Calculated properties

Task: estimate the DFT (r2SCAN) result for VFeGaC (space group P-3m1).
Answer: field gradient Vzz (Ga) -10.8 ×10²¹ V/m², field gradient's asymmetry (Ga) 0.05, quadrupole coupling size (Ga) 44.7 MHz and highest NQR line (Ga) 22.4 MHz